Simulation summary

Task: estimate the HSE06 result for Ba8Pt5 (Amm2, No. 38).
Answer: average DOS within approximately ±0.4 eV of the Fermi level 0.494 states/eV per atom

Q: What does r2SCAN+D3(BJ) give for a 2D slab of MoVSe4 (Pm, No. 6) (1 layer)?
A: The enthalpy of formation is -0.65 eV atom⁻¹.

Task: estimate the PBEsol result for Ca3EuGe2As4 (Cm, No. 8).
Answer: magnetization M 0.69 μ_B/atom

Task: estimate the PBEsol result for Se substituting for O (next to 2 Ta) in Ca2Ta2O7 (Fd-3m) (1 in 28).
Answer: substitution energy 5.83 eV

Task: estimate the HSE06 result for the (11-20) surface of V2PdAgS4 (P-3m1) (6.2 Å film).
Answer: workfunction 4.83 eV

Q: What does PBEsol give for Zr4CuSe4S4 (F-43m, No. 216)?
A: The mean atomic volume is 21.6 Å³ per atom.

Task: estimate the r²SCAN result for a neutral Ca vacancy (14-fold site) in Ca5Ga2Al (Fmmm) (32-atom cell, from the pure elements).
Answer: defect formation energy 1.48 eV

Q: What does r²SCAN give for the (10-11) surface of TiCo6Si6 (P6/mmm) (7.3 Å film) (remark: doubtful)?
A: The magnetization M is 0.21 μ_B/atom.

Q: What does PBEsol give for a (001) film of SrMgZn (about 8 Å thick (on the ordered crystal's own axes), with Eu for the outermost Sr)?
A: The magnetization M is 2.38 μ_B/atom.

Task: estimate the MACE-MPA-0 (machine-learned potential) result for the point defect Pd_{Ga} (q = 0) in Nb6PdGa (Pm-3, No. 200) (32-atom cell, from the pure elements).
Answer: defect formation energy -0.02 eV

Q: What does N12 give for the (10-10) surface of YAu4Zn3 (R-3m) (5.1 Å film)?
A: The average DOS within approximately ±0.2 eV of the Fermi level is 0.496 states/eV per atom.

Task: estimate the PBEsol result for Mo5Ir4Rh (P4/mmm, No. 123).
Answer: elastic stiffness constant C33 549.9 GPa, elastic stiffness constant C44 229.3 GPa, Voigt-Reuss-Hill Poisson ratio ν_VRH 0.265, longitudinal sound velocity vl (polycrystalline) 6.100 km/s, polycrystalline transverse sound velocity 3.447 km/s and Debye temperature from elastic constants 468.2 K